Calculated properties

| compound | symmetry | case | method | lowest optical phonon at the zone centre (negative if imaginary) [cm⁻¹] |
|---|---|---|---|---|
| monoclinic SnF4 | C2/c, no. 15 | at 1 GPa | r²SCAN+D3(BJ) | 123.0 |
| Mg2Zn3Se4Te | Imm2 | - | MACE-MPA-0 (machine-learned potential) | 41.85 |
| rhombohedral Sn2SrSb2 | R-3m, no. 166 | - | MACE-MPA-0 (machine-learned potential) | 46.80 |
| tetragonal Cu2Rh4HfSi | P4/mmm, no. 123 | - | MACE-MPA-0 (machine-learned potential) | 109.2 |
| Pt4NiCu5 | C2/m | - | EAM (force field) | 54.41 |
| orthorhombic BiEu2Sb2 | Immm, no. 71 | - | PET-OMat-S (machine-learned potential) | 47.61 |
| monoclinic CuAuRb2Se2 | C2/m, no. 12 | - | DFT (r2SCAN) | 25.71 |
| orthorhombic PdPt2LaCa2Ge3 | Amm2, no. 38 | - | DFT-PBEsol | 63.77 |